Calculated properties

We ran vdW-DF-C09 on HfWTi2O8 (Pm) (under biaxial strain of +1% in the (001) plane) and found that its energy relative to the unstrained cell is 1.731 meV/atom and its mean in-plane stress, positive in tension is 2.559 GPa.
When MoSeTe (Imm2) (Imm2 order with 55% unlike pairs) is calculated with PET-MAD-S 1.6 (machine-learned potential) (remark: doubtful: it includes the strain energy of another functional's geometry), the energy relative to the C2/m order is -1.174 meV/atom.
We ran LDA+U on Ba2FeNbO6 (P4/mmm) (under biaxial strain of +3% in the (001) plane) (remark: not the ground state) and found that its calculated band gap is 0.00 eV.
We ran PET-OMat-S (machine-learned potential) on ZnGa2S4 (Fd-3m) and found that its volume is 19.2 Å³/atom.